Calculated properties

- gaseous Sn(OH)(iPr-amd), name: (N,N'-diisopropylacetamidinato)(hydroxo)tin: ωB97M-V//ωB97X-D3(BJ) (remark: not checked against measurements; the ion is at best metastable) vertical photodetachment energy of the anion 0.87 eV